CsNa5Lu10O18 (C2/m) | r2SCAN | atomic volume: 15 Å^3/atom
tetragonal SnHgAg2Te4 (P-42m) | PBEsol | atomic volume: 33 Å^3/atom
Hf3Ta3N8 (P-6) | r2SCAN | atomic volume: 14 Å^3/atom
KLi5Nb6O12 (R-3m) | r2SCAN | atomic volume: 10 Å^3/atom
cubic CdNi4La (F-43m) | r2SCAN | atomic volume: 15 Å^3/atom
AlZr3N2 (P63/mmc) | r2SCAN | atomic volume: 15 Å^3/atom
tetragonal TaZrS (P4/nmm) | r2SCAN+rVV10 | atomic volume: 18 Å^3/atom
monoclinic LaYO4 (P21/m) | r2SCAN+rVV10 | atomic volume: 14 Å^3/atom